Simulation summary

Within r2SCAN+D3(BJ)-ATM, La substituting for Zr in Hf2ZrTiO8 in P-42m (1 in 4) (remark: doubtful) is found to have a substitutional energy of 3.31 eV. Within SevenNet-l3i5 (machine-learned potential), Sn4Se5S3 in Cm is found to have a bulk modulus of 30 GPa. Within r2SCAN, a neutral vacancy on the vanadium sublattice in A15 V3Si (in the silicon-rich limit, using a cell of 32 atoms) is found to have an E_f of 1.64 eV. Within LDA, the (101) surface plane of TiSb2 in I4/mcm (4.3 Å thick) is found to have a density of states within about 0.2 eV of the Fermi energy of 0.982 states/eV per atom.